B2 CuZr, [110] axis strained by +1.6%, remaining dimensions unchanged by EAM (force field) -> strain energy E_s 2.696 meV atom⁻¹, uniaxial tensile stress (negative in compression) 3.148 GPa
cubic O3SrTi, uniaxial strain ε = +1% along [001] by DFT (PBE) -> strain energy E_s 0.908 meV atom⁻¹, uniaxial tensile stress (negative in compression) 2.524 GPa
rhombohedral ordered Mg0.5Hg0.5Se (space group R3m, No. 160), (0001) biaxial strain, ε_∥ = +1.6%, ε_⊥ = 0 by DFT (PBE) -> strain energy E_s 4.647 meV atom⁻¹, ⟨σ_∥⟩ (tension positive) 1.573 GPa
monoclinic ordered IrAuGa1.5Al1.5 (space group Pm, No. 6), [001] axis strained by +1.6%, remaining dimensions unchanged by PET-MAD-S 1.6 (machine-learned potential) -> strain energy E_s 2.805 meV atom⁻¹, uniaxial tensile stress (negative in compression) 3.360 GPa
monoclinic ordered In0.5Al0.125Ga0.375P0.75As0.25 (space group Pm, No. 6), under biaxial strain of -2.4% in the (001) plane by GFN1-xTB (tight binding) -> strain energy E_s 10.93 meV atom⁻¹, ⟨σ_∥⟩ (tension positive) -3.098 GPa
monoclinic Mo2S6W (space group Cm, No. 8), uniaxial strain ε = +1.5% along [010] by PBE+D3(BJ) -> strain energy E_s 2.482 meV atom⁻¹, uniaxial tensile stress (negative in compression) 3.149 GPa
trigonal ordered Sn0.25Ge0.75 (space group P-3m1, No. 164), under biaxial strain of -1.6% in the (0001) plane by GFN1-xTB (tight binding) -> strain energy E_s 5.204 meV atom⁻¹, ⟨σ_∥⟩ (tension positive) -2.002 GPa
CdIn2Se4 (space group I-42m), +1.2% biaxial strain in the (001) plane by DFT (PBEsol) -> strain energy E_s 1.198 meV atom⁻¹, ⟨σ_∥⟩ (tension positive) 0.603 GPa
Au4VO4 (space group I-42m), +1% uniaxial strain along [001] by MACE-MPA-0 (machine-learned potential) -> strain energy E_s 0.297 meV atom⁻¹, uniaxial tensile stress (negative in compression) 0.571 GPa
NbWMo2S8 (space group P3m1), +1.5% biaxial strain in the (0001) plane by GFN1-xTB (tight binding) -> strain energy E_s 4.669 meV atom⁻¹, ⟨σ_∥⟩ (tension positive) 2.728 GPa
MoCo2 (space group Fd-3m), -2.4% biaxial strain in the (001) plane by EAM (force field) -> strain energy E_s 11.42 meV atom⁻¹, ⟨σ_∥⟩ (tension positive) -6.011 GPa
hexagonal LaRu3Si2 (space group P6/mmm, No. 191), uniaxial strain ε = -1.5% along [0001] by DFT (PBE) (remark: doubtful) -> strain energy E_s 0.796 meV atom⁻¹